1. gas-phase dissociative ionization e⁻ + Hf(NMe2)3(O2CH) → Hf(NMe2)2(O2CH) + NMe2⁺ (rearranged) + 2 e⁻: PBE0-D3(BJ)//ωB97X-D3(BJ) (remark: not checked against measurements) thermodynamic threshold (T = 0 K) 9.94 eV
2. amorphous oxide with a metal composition of In:Ga:Zn = 4:1:1, O atom (bonded to 4 In at 2.15 to 2.28 Å), non-defective cell, melt-quench realization 7: LAK on r2SCAN geometries (remark: such values missed their lab check; a learned potential made the glass) oxygen-17 quadrupolar coupling C_Q -2.50 MHz
3. H-passivated 2×1 Si(100) surface with each dimer atom capped by a single H, one impact of a neutral 5 eV H atom, incident at 0° to the surface normal, trajectory 1.92 Å and 0.14 Å from two Si atoms at 1.2 Å and 2.5 Å below the top respectively, 0 K slab, depth zero at the host's highest atom and increasing inward: r2SCAN molecular dynamics (remark: one trajectory, not a mean) projectile depth after 0.3 fs -2.36 angstrom, projectile depth after 2.3 fs -1.73 angstrom, projectile depth after 4.3 fs -1.10 angstrom, projectile depth after 6.3 fs -0.47 angstrom, projectile depth after 8.3 fs 0.16 angstrom, projectile depth after 10.3 fs 0.79 angstrom
4. a-InGaO (In:Ga = 1:5), O atom (neighbours Ga at 1.85 Å (which has 5 O), Ga at 1.88 Å (4 O), Ga at 2.10 Å (5 O)), defect-free, melt-quenched sample 6, broadened by 1 eV, energy scale aligned to the experimental peak of ZnO: LAK with a full core hole on r2SCAN geometries (remark: not checked against measurements; a learned potential made the glass) X-ray absorption cross-section σ at O K-edge peak 1 of 3 1.15 Mb, absolute height of the 2nd of 3 peaks in the oxygen K-edge absorption spectrum 0.86 Mb, O K-edge XANES peak cross-section (peak 3 of 3) 0.45 Mb
5. gas-phase dissociative ionization e⁻ + TaCl4(NHMe) → TaCl4 + NHMe⁺ (rearranged) + 2 e⁻: CCSD(T)//ωB97X-D3(BJ) (remark: not checked against measurements) thermodynamic threshold (T = 0 K) 9.49 eV
6. zinc blende AlAs (F-43m), O–vacancy complex (OAs–VAl), charge-state-specific ground-state geometry: r2SCAN (remark: not checked against measurements) relaxation volume in charge state -1 with the Fermi level at the valence band maximum -32.5 Å3, relaxation volume in charge state -1 with the Fermi level at the conduction band minimum -29.3 Å3, (dE_f/dε_∥)_min over orientations, (001) biaxial strain, tension positive, q = -1, EF = E_VBM 128 meV/%, maximum dE_f/dε over defect orientations for biaxial tensile strain in the (001) plane, q = -1, EF at the VBM 178 meV/%, dE_f/dε for uniaxial stress ∥ [110] (ε > 0 in tension, q = -1, EF = E_VBM, min. over orientations) 35 meV/%, max. dE_f/dε over orientations (uniaxial stress ∥ [110], tensile ε > 0, q = -1, EF = E_VBM) 140 meV/%
7. non-polar orthorhombic (Pbcn) ZrO2 with S on 3.12% of the anion sites, no applied stress or strain, modeled with a Zr32O62S2 cell: r2SCAN+rVV10 mean Bader charge on Zr atoms 2.68 e, mean Bader charge on O atoms -1.34 e, mean Bader charge on S atoms -1.18 e
8. ordered Hf0.5Zr0.5O2 (Pc), Al–W complex (AlZr–WHf), ordered alloy, lowest-energy configuration for each charge state: HSE06 (remark: the supercell may bias an open shell's anisotropy; its two charges lie on unlike sites or axes; it may have changed its form; a charge isn't stable at this strain; not checked against measurements) ε(0/-1) − E_VBM at +2% biaxial (001) strain 3.643 eV
9. polar o-Hf0.75Zr0.25O2 with 3.12% of the cations replaced by Mg and 1.56% of the O sites left vacant as compensation, fully relaxed at zero stress, one Hf23Zr8MgO63 special quasirandom structure, uniform switching path that exchanges the polar and spacer layers: HSE06 on r2SCAN+rVV10 geometries (remark: not checked against measurements; may be too low, as this method's own top may lie elsewhere; another path to the same state is lower) polarization reversal barrier 56.8 meV per formula unit
10. rs-GaN with 4.17 cation% Mg and 4.17 cation% Ge, cell and ions relaxed to zero stress, single Ga44Mg2Ge2N48 SQS cell: HSE06 on r2SCAN+rVV10 geometries (remark: this method missed its lab check) calculated energy gap (counting any defect levels) 1.8 eV
11. wurtzite AlN (P63mc), Zn on Al's site next to a vacancy of N, charge +1, spin 1/2, about Cs symmetry, nucleus: Al with 4 N at 1.87 to 1.92 Å, 2.99 Å from the atom with the most spin, mean of 2 alike: HSE06 net unpaired spin inside the atomic Voronoi polyhedron 0.004 electrons, l = 0 projected spin population in the atom's PAW sphere 0.001 electrons, site-projected net spin of p character (PAW sphere) 0.001 electrons
12. Ag substituting for Ru at the Σ3 (111)[1-10] symmetric tilt grain boundary in CsCl-type RuAl, 1.62 solute atoms per nm²: r2SCAN (remark: the solute's site lies off the boundary plane) shortest Ag–Al interatomic distance 2.66 angstrom, shortest Ag–Ru interatomic distance 2.91 angstrom, Bader-analysis charge state of the silver solute (negative = electrons gained) -0.86 e, change in grain boundary normal expansion with respect to the clean boundary 0.04 angstrom
13. zinc-blende GaP (F-43m), Si on P's site, charge 0, spin 1/2, about Cs symmetry, nucleus: P with 4 Ga at 2.34 to 2.37 Å, 3.91 Å from the atom with the most spin: PBEsol on HSE06 geometries (remark: probably depends on the cell's size; sensitive to the k-mesh) net unpaired spin inside the atomic Voronoi polyhedron 0.021 electrons
14. ceria (CeO2), interstitial Ar (Ar_i): r2SCAN with HSE06 band edges (remark: the carriers may be the host's own; a lower state may be missing; the guest may have taken a host atom's site; a further charge may be stable) highest stable charge state 2 e
15. orthorhombic RhSi (Pnma), free-standing [100] nanowire (d = 0.94 nm), modeled as a periodic Rh14Si14 cell of 28 atoms: r2SCAN (remark: partly reconstructed from the ideal cut) mean change in bond length after relaxation, relative to the as-cut structure -1.2 %, maximum wire width measured from nucleus to nucleus 7.9 angstrom
16. (001)-oriented monoclinic HfO2 between (001)-oriented TaC electrodes, O atom (bonded to 3 Hf at 2.11 to 2.25 Å and 1 Ta at 2.23 Å; 3.8 Å from the defect's centre; 2.2 Å into the monoclinic HfO2(001) from the electrode's outer plane) at an O vacancy (2.1 Å into the monoclinic HfO2(001) from the electrode's outer plane) in a stack: LAK ΔSCF on r2SCAN geometries (remark: atoms' shifts narrowly missed their lab check; one small model of the interface; the stack has a lower, rebuilt form; atoms move off their sites) O 1s BE shift vs. the same atom without the defect 0.60 eV
17. hydrogen-passivated Ge(100)-2×1 surface with one hydrogen atom on each dimer atom, etch step (*Ge)2(*GeH)Ge(CH3) + H2O(g) → (*Ge)2Ge(CH3)(OH) + *GeH2 (H2O breaking the Ge-Ge dimer bond), computational cell spanning 1.28 nm² in the surface plane: r2SCAN+rVV10 (remark: not checked against measurements) reactant adsorption energy (negative if bound) -0.22 eV, reaction energy from separated reactants to product 0.07 eV
18. amorphous In-Zn oxide (In:Zn = 1:5), Zn atom (with a share of the trapped electrons; neighbours O at 1.98, 2.05 and 2.12 Å; nearest metal Zn at 2.37 Å; 2.39 Å from the defect) at interstitial H (charge -1; as a hydroxyl; nearest metals Zn at 2.4 Å, Zn at 2.5 Å, Zn at 2.7 Å, Zn at 2.8 Å and Zn at 2.8 Å): r2SCAN ΔSCF (remark: not checked against measurements; a learned potential made the glass; it may ionize in a larger cell; metals trap two of the electrons, and in HSE06 such forms are almost never as stable as charge +1; without the cell's charged background, about 0.2 eV higher per unit of positive charge) Zn 2p core-level binding energy shift relative to the Zn average in the defect-free film -0.02 eV
19. adsorbed Re cluster of size n = 3 on Rh(111), most stable flat-lying geometry: PBEsol shortest Re-Re distance in the cluster 2.41 angstrom, shortest interatomic distance to Rh in the surface 2.48 angstrom, net Bader charge of the cluster 0.81 e, net spin magnetization of the cluster by Hirshfeld partitioning 0.0 μB, cluster adhesion energy referenced to the unrelaxed gas-phase cluster in its supported shape (positive means bound) 12.74 eV
20. amorphous oxide with a metal composition of In:Ga:Zn = 1:3:2, Zn atom (bonded to 4 O; 3.67 Å from the defect) at interstitial H (charge -1; as H on metal; nearest metals Zn at 1.7 Å, Zn at 1.7 Å, Ga at 2.6 Å, Ga at 3.0 Å and Zn at 3.6 Å): LAK on r2SCAN geometries (remark: such values missed their lab check; a learned potential made the glass; usually not the lowest form at this charge) ⁶⁷Zn quadrupolar coupling constant C_Q 25.0 MHz
21. pristine Ru(0001) slab, band of the symmetric Ru-O stretch of OH bonded to three Ru (one mode per cell) at the reacting site after the step H2O → OH* + H* (H2O dissociates at a bond to H), cell covering 1.0 square nanometres: rev-vdW-DF2 (remark: not checked against measurements; the product may have lower forms) IIR per cell (E ⊥ surface) 1.9 km/mol
22. Nb (Im-3m), free-standing 1.17 nm thick (110) film, 5 atomic layers, with 6.4 H atoms/nm² adsorbed in an ordered layer on the top face, 300 K, current along [001]: PBEsol on rescaled r2SCAN geometries (remark: not checked against measurements) ballistic conductance per unit width 22.5 G₀/nm, ballistic Landauer conductance per cross-sectional area G/A 1.50 ×10¹⁵ S/m², ballistic conductance per area normalized to the bulk value 0.759, electrical conductivity normalized to the bulk value for the same constant relaxation time 0.663, G_bal/G_bal,clean along the same crystal direction 0.896
23. amorphous In-Ga-Zn oxide (In:Ga:Zn = 3:1:1), O atom (neighbours In at 1.99 Å (which has 4 O), In at 2.12 Å (5 O), In at 2.13 Å (6 O)), defect-free, quenched sample 6, 1 eV broadening, energy scale calibrated to ZnO's measured peak: r2SCAN with half a core hole (remark: such values missed their lab check; a learned potential made the glass) onset energy of the oxygen K-edge NEXAFS spectrum at the 0.25 Mb level 531.07 eV, absorption-weighted mean photon energy ⟨E⟩ at the O K edge from 528 to 548 eV 538.52 eV, photon energy of the 1st of 3 absorption maxima at the oxygen K edge 533.7 eV, photon energy of O K-edge absorption peak 2 of 3 538.0 eV, O K-edge absorption peak energy (3rd of 3 peaks) 545.2 eV
24. 4H-SiC, Re incorporated on the Si sublattice (ReSi), 4H polytype, charge 0, spin 1/2, on the hexagonal site of Si, about Cs symmetry, nucleus: Si with 4 C at 1.88 to 1.90 Å, 3.12 Å from the atom with the most spin, mean of 2 alike: HSE06 (remark: a mean over unlike nuclei or directions; the isotropic part lacks core polarization) isotropic HFCC of ²⁹Si -10.4 MHz, anisotropic part b of the silicon-29 hyperfine interaction (where A∥ = a + 2b) -1.33 MHz